r²SCAN+rVV10 gives BaAg2S2 (I41/amd) a stiffness matrix element C11 of 71.2 GPa, a stiffness matrix element C12 of 11.2 GPa, a stiffness matrix element C13 of 28.2 GPa, a stiffness matrix element C33 of 114 GPa, a stiffness matrix element C44 of 7.9 GPa and a stiffness matrix element C66 of 8.0 GPa.